Formula; Symmetry; System; Functional; Theoretical band gap [eV]
Na3Tl2Pb2F9; No. 12; -; HSE; 4.22
NaLaZnWO6; C2/m; -; HSE; 4.66
BaPb2TeO6; No. 8; -; r²SCANh; 3.26
Na2ReO4F; No. 93; -; GGA-PBE; 4.64
CsSrH3; No. 221; start: HSE06; GW (G₀W₀@HSE06); 5.67
AgMnCl3; No. 36; -; HSE; 3.69
Al3PSe3; No. 9; -; DD-RSH-CAM with spin-orbit coupling; 2.70
CoPd3Pt2; No. 189; -; r²SCAN; 0.00